PBEsol ΔSCF on r2SCAN+rVV10 geometries predicts that a surface Al atom (bonded to 7 Al, and to F of the adsorbate; 0.3 Å above the adsorbate-free surface's top heavy atom) beside reacted SF6 (split into F3S (with no bond to the surface) and 3 × F (on Al)) on clean Al(111) (adsorbed at an areal density of 0.91/nm²) (remark: its lab check passed, but had no case like this; other products may be lower) has a BE(Al 2p3/2) relative to the Fermi edge with single-line experimental calibration of 72.94 eV and an EB(Al 2p3/2) − EB(substrate Al 2p3/2) of 0.30 eV.
PBEsol ΔSCF on r2SCAN+rVV10 geometries predicts that a surface Al atom (bonded to 3 N, and to O of the adsorbate; level with the adsorbate-free surface's top heavy atom; Al-N 1.78 to 1.90 Å, Al-adsorbate O 1.87 Å; one of 2 alike) beside reacted dicobalt hexacarbonyl tert-butylacetylene (rearranged) on clean AlN(10-10) (adsorbed at an areal density of 0.59/nm²) (remark: its lab check passed, but had no case like this; its calibration, in a metal, may not carry over; other products may be lower) has an Al 2p3/2 BE (vs. E_vac of the adsorbate-free surface, one-point calibration to experiment) of 77.76 eV.
RPBE ΔSCF on r2SCAN+rVV10 geometries gives an Al atom (in AlCl2; bonded to 2 Cl, and to 2 Pt of the surface) of the adsorbed product of the step AlCl3 → AlCl2* + Cl* on clean Pt(111) (adsorbed at an areal density of 0.94/nm²) (remark: its lab check passed, but had no case like this; the program warned about the relaxation's electronic state; its calibration, in a metal, may not carry over; the product may have lower forms) a BE(Al 2p3/2) relative to the Fermi edge with single-line experimental calibration of 73.14 eV.
r2SCAN ΔSCF on r2SCAN+rVV10 geometries predicts that a surface Al atom (bonded to 3 O, and to F of the adsorbate; 1.7 Å below the adsorbate-free surface's top heavy atom) beside reacted HF (split into F (on Al) and H2O (with OH from the slab, with no bond to the surface)) on hydroxylated α-Al2O3(0001) surface with 5.1 terminal and 5.1 bridging OH groups per nm² (adsorbed at an areal density of 0.73/nm²) (remark: its lab check passed, but had no case like this; its calibration, in a metal, may not carry over; other products may be lower) has an Al 2p3/2 BE (vs. E_vac of the adsorbate-free surface, one-point calibration to experiment) of 79.97 eV.
PBEsol ΔSCF on r2SCAN+rVV10 geometries predicts that an Al atom (in CH4Al; bonded to H and C, and to 2 O of the surface) of the adsorbed product of the step O-AlMe(OiPr)* → O-AlHMe* + Me2C=O (earlier: AlMe2(OiPr) monomer binds at O-H and loses Me as CH4) on low-cristobalite SiO2 (101) facet terminated by single silanols at 4.9/nm² (adsorbed at an areal density of 0.61/nm²) (remark: its lab check passed, but had no case like this; its calibration, in a metal, may not carry over; the product may have lower forms) has an Al 2p3/2 BE (vs. E_vac of the adsorbate-free surface, one-point calibration to experiment) of 79.21 eV.